Computed values

1. Al₂PtCa (R3m, No. 160), (11-20) surface, 4.3 Å thick film: DFT (PBEsol) (remark: doubtful) density of states within about 0.2 eV of the Fermi energy 0.535 states/eV per atom
2. Nb2C (P-3m1), Ag substituting for Nb, 1 in 18: vdW-DF3-opt1 density of states within about 0.4 eV of the Fermi energy 0.478 states/eV per atom
3. LiCrS2 (C2/m), neutral Li interstitial, 32-atom cell: DFT (PBEsol) largest host-atom relaxation distance 0.321 Å
4. Y4ScAs5 (I4/m), (001) surface, 8.5 Å film: DFT-LDA density of states within about 0.2 eV of the Fermi energy 0.108 states/eV per atom
5. NiTaSi (Pnma, No. 62): HISS density of states within about 0.4 eV of the Fermi energy 0.344 states/eV per atom
6. W₄Nb₃Ta (Pmmm, No. 47), substitutional molybdenum on the tungsten site (next to 8 Nb), 6.25% Mo doping: HISS density of states within about 0.4 eV of the Fermi energy 0.625 states/eV per atom
7. Ba2MgAg7 (P-4m2): DFT-LDA density of states within about 0.4 eV of the Fermi energy 0.384 states/eV per atom
8. TiZrMg₂O₆ (R3, No. 146): HSE06 hybrid DFT optical absorption threshold at 10 per micron 5.551 eV, R(589 nm) 11.10 %, real part of the complex refractive index at 589 nm 1.999, k at 589 nm 0.000, real part of the complex refractive index at 193 nm 2.311, k at 193 nm 0.829
9. Cu₂Au₅ (C2/c, No. 15), (110) surface, 8.9 Å thick film: DFT (PBEsol) (remark: doubtful) density of states within about 0.2 eV of the Fermi energy 0.264 states/eV per atom
10. Zr₃Pb₂O₈ (C2/m, No. 12): vdW-DF3-opt1 V/N 15.7 Å3/atom
11. AuAgNa₂Te₂ (P-6m2, No. 187): DFT (PBEsol) V/N 25.8 Å3/atom
12. In5Ga2P4As3 (Cm), neutral P vacancy (site 4 of 4), 42-atom cell: r2SCAN meta-GGA theoretical energy of the lowest unoccupied state relative to the highest occupied state 0.000 eV
13. MgBeZn2O4 (I-42m), neutral Zn vacancy, 40-atom cell: HSE06 hybrid DFT theoretical widest gap in the density of states around EF 2.804 eV, theoretical energy of the lowest unoccupied state relative to the highest occupied state 0.000 eV, net spin magnetisation per cell 2 Bohr magnetons, largest local spin magnetic moment μ_spin 0.352 Bohr magnetons
14. Ca5InGa2 (Fmmm), neutral In-on-Ca antisite (14-fold site), 32-atom cell: BEEF-vdW density of states within about 0.4 eV of the Fermi energy 0.771 states/eV per atom
15. KInTe2 (I4/mcm), (100) surface, 4.3 Å film: HSE06 hybrid DFT ionisation energy 5.95 eV
16. TiHfN₂ (I4₁/amd, No. 141), (001) surface, 4.4 Å thick film: PET-OMat-S (machine-learned potential) surface energy γ 1.19 J m⁻²